Calculated properties

[CCSD(T)//ωB97X-D3(BJ)] gaseous GaH2(SMe), name: dihydrido(methanethiolato)gallium (remark: not checked against measurements): ionisation energy (vertical) = 9.35 eV, adiabatic ionisation energy = 8.94 eV, electron affinity (adiabatic) = 0.39 eV, vertical photodetachment energy of the anion = 1.22 eV
[B2GP-PLYP-D3(BJ)//ωB97X-D3(BJ)] gaseous CuI2, name: copper diiodide (remark: the double hybrid and the other functionals disagree; includes a large, rough spin-orbit shift): ionisation energy (vertical) = 7.84 eV